Computed values

gaseous AlCl2(OCH2CF3)⁺, doublet, cation of: dichloro(2,2,2-trifluoroethoxo)aluminium | ωB97X-D3(BJ) | net Hirshfeld charge on the Al atom 0.57 e | charge on each chlorine atom by Hirshfeld partitioning -0.10 e | Hirshfeld charge on the 2,2,2-trifluoroethoxo ligand 0.62 e | integrated spin density on the Al atom (Hirshfeld partitioning) 0.01 | Hirshfeld spin population on each Cl atom 0.03 | Hirshfeld spin population on the 2,2,2-trifluoroethoxo ligand 0.92
gaseous AlCl3(SMe2)⁺, doublet, in loosely held pieces, cation of: trichloro(dimethyl sulfide)aluminium | ωB97X-D3(BJ) | net Hirshfeld charge on the Al atom 0.58 e | least positive chlorine partial atomic charge (Hirshfeld) -0.15 e | most positive chlorine Hirshfeld atomic charge -0.12 e | integrated spin density on the Al atom (Hirshfeld partitioning) 0.01 | lowest Hirshfeld spin population (N$_α$ − N$_β$) on one Cl atom 0.00 | maximum Hirshfeld atomic spin population for Cl 0.11